CHC(O)CHC(O)O adsorbed on Rh(100) | rev-vdW-DF2 | shortest C–Rh bond length between adsorbate and surface 2.01 Å | shortest O–Rh bond length between adsorbate and surface 2.08 Å | longest intra-adsorbate C-H bond length 1.10 Å | length of the longest C-C bond within the adsorbed species 1.49 Å | longest intra-adsorbate C-O bond length 1.34 Å